Al in the Ge dangling-bond site backed by two Ge and one O, near the interface between GeO2 and Ge(001) (0.8 Å deep in Ge, measured from interface 1) was studied in DFT-HSE06 (remark: one site in one model; one charge is only metastable; the defect moves or rebonds away from this site; a nearby site is lower; a lower state of another sort isn't counted; this method missed its lab check), where its Et − Ev (0/-1), Ge equals -0.26 eV.